First-principles data

rev-vdW-DF2 run on lonsdaleite germanium, +1.2% isotropic strain within the (0001) plane finished: strain energy = 3.232 meV atom⁻¹, mean in-plane normal stress in the tension-positive convention = 1.775 GPa
vdW-DF-C09 run on calcite-type aluminum orthoborate, +3% isotropic strain within the (0001) plane finished: strain energy = 25.07 meV atom⁻¹, mean in-plane normal stress in the tension-positive convention = 15.75 GPa
PBEsol run on In3Ga2AlSb6 (Cm), +0.75% isotropic strain within the (001) plane finished: strain energy = 1.003 meV atom⁻¹, mean in-plane normal stress in the tension-positive convention = 0.706 GPa
PET-OMAD-S (machine-learned potential) run on CaFCl (P63/mmc), (11-20)-plane biaxial strain: +2%, cell clamped out of plane finished: strain energy = 5.169 meV atom⁻¹, mean in-plane normal stress in the tension-positive convention = 2.236 GPa
PET-OMAD-S (machine-learned potential) run on HfWO5 (Pm), uniaxial strain ε = +1.5% along [100] finished: strain energy = 1.572 meV atom⁻¹, applied uniaxial stress (σ > 0 for tension) = 2.314 GPa
PBEsol run on Sn2Ge2SSe3 (R-3m), (0001)-plane biaxial strain: +2.4%, cell clamped out of plane finished: strain energy = 10.35 meV atom⁻¹, mean in-plane normal stress in the tension-positive convention = 2.989 GPa
PET-OMAD-S (machine-learned potential) run on Pb2ZrSnO6 (P4mm), -3.6% uniaxial strain along [001], other dimensions held finished: strain energy = 14.41 meV atom⁻¹, applied uniaxial stress (σ > 0 for tension) = -9.961 GPa
SevenNet-l3i5 (machine-learned potential) run on SmCo2Al3 (P6/mmm), (0001)-plane biaxial strain: +1.5%, cell clamped out of plane finished: strain energy = 5.207 meV atom⁻¹, mean in-plane normal stress in the tension-positive convention = 3.325 GPa
PET-OMAD-S (machine-learned potential) run on MgCdW2O6 (Pmn21), -2.4% biaxial strain in the (010) plane finished: strain energy = 10.40 meV atom⁻¹, mean in-plane normal stress in the tension-positive convention = -6.785 GPa
GFN1-xTB (tight binding) run on cubic aluminum arsenide, uniaxial strain ∥ [001]: +4.5%, transverse dimensions constant finished: strain energy = 11.88 meV atom⁻¹, applied uniaxial stress (σ > 0 for tension) = 3.835 GPa
PBE run on InAlAsP (Pmm2), -2% uniaxial strain along [100] finished: strain energy = 3.026 meV atom⁻¹, applied uniaxial stress (σ > 0 for tension) = -1.958 GPa
MACE-MPA-0 (machine-learned potential) run on CsCl-type ruthenium aluminide, -1% isotropic strain within the (001) plane finished: strain energy = 3.483 meV atom⁻¹, mean in-plane normal stress in the tension-positive convention = -4.126 GPa